DFT results

When the neutral O self-interstitial (O(i)) in CaIrO8Ti2 (Cmmm, no. 65) (24-atom supercell) is calculated with r²SCAN, the density of states within about 0.4 eV of the Fermi level is 0.419 states/eV per atom.
We ran optB88-vdW on Al4TaTi3 (C2/m, no. 12) and found that its density of states within about 0.4 eV of the Fermi level is 0.748 states/eV per atom.
When a neutral Mg vacancy (8-fold site) in Mg3ZrCu4 (R-3m) (32-atom cell) is calculated with GGA-PBEsol, the density of states within about 0.4 eV of the Fermi level is 0.484 states/eV per atom.
When neutral antisite In on the Ga sublattice (In(Ga)) in Ba3Ga2In3 (P6_3/mmc, no. 194) (32-atom supercell) is calculated with vdW-DF, the density of states within about 0.4 eV of the Fermi level is 0.529 states/eV per atom.
We ran rSCAN on a substitutional Mn impurity at the Cr site (Mn(Cr)) in Cr2Ta (Fd-3m, no. 227) (substitution level 1/16) and found that its density of states within about 0.4 eV of the Fermi level is 1.039 states/eV per atom.
When a substitutional Sb impurity at the Y site (Sb(Y)) in hexagonal yttrium disilicide (substitution level 1/8) is calculated with r²SCAN, the density of states within about 0.4 eV of the Fermi level is 0.506 states/eV per atom.
When a substitutional In impurity at the Zn site (In(Zn)) (next to 5 Ir, 1 Sr and 4 Zn) in Ir5SrZn7 (C2, no. 5) (substitution level 1/14) is calculated with HSE, the density of states within about 0.4 eV of the Fermi level is 0.371 states/eV per atom.
When HfPt3Se5Te3 (P3m1) is calculated with HISS, the density of states within about 0.4 eV of the Fermi level is 0.171 states/eV per atom.
When Co7PdMn4Ga4 (Immm) (close pair) is calculated with GGA-PBEsol, the density of states within about 0.4 eV of the Fermi level is 0.593 states/eV per atom, the spin polarisation near the Fermi level is 54.39 %, the net spin moment of the cell is 34.47 μB, the largest spin moment on one atom is 2.884 μB and the interaction energy of the pair (negative for attraction) is -0.142 eV.
We ran HSE on PdPt2RhSc4 (R-3m, no. 166) and found that its density of states within about 0.4 eV of the Fermi level is 0.450 states/eV per atom.
When a neutral Y vacancy (next to 12 Mg and 4 Y) in CaMg8Y3 (P3m1) (36-atom cell) is calculated with HSE, the density of states within about 0.4 eV of the Fermi level is 0.708 states/eV per atom.
When a substitutional Ge impurity at the Ir site (Ge(Ir)) (site 1 of 2) in IrTa (Pmma, no. 51) (substitution level 1/12) is calculated with OFR2, the density of states within about 0.4 eV of the Fermi level is 0.718 states/eV per atom.
We ran GGA-PBEsol on a substitutional Y impurity at the In site (Y(In)) (11-fold site) in In3Pd2 (P-3m1, no. 164) (substitution level 1/18) and found that its density of states within about 0.4 eV of the Fermi level is 0.306 states/eV per atom.
We ran HSE on Ir8Sn15Zn (F-43m, no. 216) and found that its density of states within about 0.4 eV of the Fermi level is 0.375 states/eV per atom.
When a substitutional In impurity at the Zn site (In(Zn)) (5-fold site) in Ga4PdSr2Zn3 (C222, no. 21) (substitution level 1/9) is calculated with GGA-PBEsol, the density of states within about 0.4 eV of the Fermi level is 0.427 states/eV per atom.
When a substitutional Ag impurity at the Mg site (Ag(Mg)) (next to 2 Cu, 2 La and 8 Mg) in CuLaMg4 (P-62m, no. 189) (substitution level 1/24) is calculated with HSE03, the density of states within about 0.4 eV of the Fermi level is 0.558 states/eV per atom.
We ran HSE on neutral antisite Sr on the In sublattice (Sr(In)) in AlIn2MgSr (I-4m2, no. 119) (25-atom supercell) and found that its density of states within about 0.4 eV of the Fermi level is 0.283 states/eV per atom.
When a substitutional Mn impurity at the Ti site (Mn(Ti)) in CoCrTi2 (Fm-3m, no. 225) (substitution level 1/16) is calculated with GGA-PBEsol, the density of states within about 0.4 eV of the Fermi level is 1.004 states/eV per atom, the spin polarisation near the Fermi level is -17.56 %, the net spin moment of the cell is 1.87 μB and the largest spin moment on one atom is 0.887 μB.
When Ge2IrMg4Rh (P-6m2, no. 187) is calculated with EV93 (remark: doubtful), the density of states within about 0.4 eV of the Fermi level is 0.269 states/eV per atom.
When a neutral Al vacancy (V(Al)) (next to 10 Al, 1 Cu and 1 Mo) in Al10CuMo (P-1, no. 2) (36-atom supercell) is calculated with r²SCAN, the density of states within about 0.4 eV of the Fermi level is 0.443 states/eV per atom.
We ran GGA-PBEsol on In2PdZr (P4/mmm, no. 123) and found that its density of states within about 0.4 eV of the Fermi level is 0.450 states/eV per atom.
We ran mTASK on a neutral C vacancy (V(C)) in CCrMn2 (Cmcm, no. 63) (24-atom supercell) and found that its density of states within about 0.4 eV of the Fermi level is 0.847 states/eV per atom.
When a neutral Mg-on-Ni antisite in MgNi (P63/mmc) (36-atom cell) is calculated with r²SCAN, the density of states within about 0.4 eV of the Fermi level is 0.668 states/eV per atom.
When a neutral Ta vacancy (next to 3 Al, 12 Mn and 1 Ta) in Ta2CrMn8Al (P3m1) (36-atom cell) is calculated with r²SCAN (remark: doubtful), the density of states within about 0.4 eV of the Fermi level is 0.942 states/eV per atom, the spin polarisation near the Fermi level is 2.90 %, the net spin moment of the cell is 24.23 μB and the largest spin moment on one atom is 2.960 μB.